Calculated properties

We ran r2SCAN+rVV10 on the band of the symmetric N-H stretch of NH2 bonded to Si (one mode per cell) at the reacting site after the step NH3(g) → NH2* + H* (at two bonded surface atoms (bare Si and bare Si)) on otherwise H-covered Si(110) (1.3 nm² cell) (remark: not checked against measurements; the product may have lower forms) and found that its infrared intensity (per cell, field normal to the surface) is 1.3 km/mol.